- hexagonal close-packed zirconium(0001): DFT (r2SCAN) surface energy 1.76 J/m2; vs experiment: Zr (α (hcp), P63/mmc): mean surface energy = 1.9 J/m²
- MgSnP2 (magnesium tin phosphide) (I-42d), (001) face: DFT (r2SCAN) surface energy 0.86 J/m2
- Mg-Au-Zn compound Mg3Au2Zn (P-3m1), (10-11) face: DFT (r2SCAN) surface energy 0.98 J/m2
- zinc orthostannate(010) (Pnma): DFT (r2SCAN) surface energy 0.58 J/m2
- Cu2HgSiS4(120) (Pmn21): DFT (r2SCAN) surface energy 0.25 J/m2
- SbSe2(102) (Cmc21): r²SCAN+rVV10 surface energy 0.34 J/m2
- WOI2Br(001) (C2/m): DFT (r2SCAN) surface energy 0.04 J/m2
- Sm-Rh-In compound Sm4RhIn (F-43m), (110) face: DFT (r2SCAN) surface energy 1.11 J/m2